r²SCAN predicts that 193Ir Mössbauer spectroscopy of Pt2IrCoLa6 in #146 has an isomer shift against Ir metal (Ir) of 3.63 mm/s. r2SCAN+rVV10 predicts that SnPdSe4 in #12 has a mean Bader charge (Pd) of 0.33 e, a mean Bader charge (Sn) of 1.34 e and a mean Bader charge (Se) of -0.42 e. r²SCAN predicts that AuAg2Sr in #160 has a states at the Fermi level of 0.31 per eV per atom. r2SCAN+rVV10 predicts that BiPdBa in #194 has a volume of 31.2 Å³/atom. HSE predicts that CoNiLa3SrO8 in #6 has a sizes of the largest moments within atomic spheres (Co) of 1.85 μB and a sizes of the largest moments within atomic spheres (Ni) of 1.63 μB. r²SCAN predicts that V3MoAl in P-1 has a volume of 14.1 Å³/atom. r2SCAN+U gives MoSn2Sr3O9 in #12 a mean electron mass of 2.40 m_e. HSE gives CrCu3S4 in #121 a calculated gap of one spin of 2.80 eV. r²SCAN predicts that Pd4TaZr in #65 has a mean Bader charge (Zr) of 1.79 e, a mean Bader charge (Ta) of 1.49 e and a mean Bader charge (Pd) of -0.82 e. r²SCAN predicts that In2Rh2Y in #11 has a field gradient Vzz (Y) of 12.6 ×10²¹ V/m² and a field gradient's asymmetry (Y) of 0.41. HSE predicts that PtNa3H4 in #63 has a calculated band gap with spin-orbit coupling of 0.00 eV. r2SCAN+rVV10 predicts that the 121Sb Mössbauer spectrum of Ac3SbN2 in Cmcm has an isomer shift against InSb (Sb) of 0.89 mm/s, a quadrupole coupling (Sb) of -0.26 mm/s, a field gradient Vzz (Sb) of 0.60 ×10²¹ V/m² and a field gradient's asymmetry (Sb) of 0.07. r2SCAN+rVV10 shifted to the HSE06 gap predicts that AuHgNaSe2 in #49 has a refractive index at 589 nm (along a) of 2.87, a refractive index at 589 nm (along b) of 3.26 and a refractive index at 589 nm (along c) of 2.98. r2SCAN+rVV10 gives Ba2AuP in Fm-3m a bulk modulus of 44 GPa. r²SCAN gives HfTi3Al3 in P63/m an electrons per atom (filled shells, Hf 5d) of 3.4, a band centre from the Fermi level (filled shells, Hf 5d) of -2.14 eV, an electrons per atom (filled shells, Ti 3d) of 2.9, a band centre from the Fermi level (filled shells, Ti 3d) of -1.38 eV, an electrons per atom (filled shells, Al 3p) of 2.3 and a band centre from the Fermi level (filled shells, Al 3p) of -3.00 eV. r²SCAN predicts that Hf3Co2Zn in P4/mmm has a net moment of 0.00 μB/atom. r²SCAN gives Sc6Ge2AsTe3 in #12 a colour CIELAB (L*) of 69, a colour CIELAB (a*) of 5, a colour CIELAB (b*) of 0.00 and a colour CIELAB (C*) of 5. r²SCAN predicts that MoPa2CaO8 in #65 has a calculated least direct gap of 0.36 eV and a calculated band gap with spin-orbit coupling of 0.38 eV. r²SCAN predicts that Pt4Sr2Ge3Si in #115 has an interband ε2 (0.5 eV) of 43, an interband ε2 (0.75 eV) of 44, an interband ε2 (1 eV) of 41, an interband ε2 (1.25 eV) of 26, an interband ε2 (1.5 eV) of 24 and an interband ε2 (2 eV) of 12. HSE predicts that Rb2BrCl in R-3m has a calculated least direct gap of 5.71 eV, a calculated band gap with spin-orbit coupling of 5.55 eV and a calculated least direct gap with spin-orbit coupling of 5.55 eV. r²SCAN predicts that NbTi8 in #139 has a bulk modulus of 118 GPa. r²SCAN gives BiSn4In4 in #139 a nearest neighbours (In–In) of 3.26 Å, a nearest neighbours (In–Sn) of 3.30 Å and a nearest neighbours (In–Bi) of 3.35 Å. HSE predicts that BaZnPb in P63/mmc has a calculated band gap of 0.00 eV. r²SCAN predicts that Ga3Ir2Ni in #164 has a mean Bader charge (Ni) of -0.05 e, a mean Bader charge (Ir) of -1.09 e and a mean Bader charge (Ga) of 0.74 e.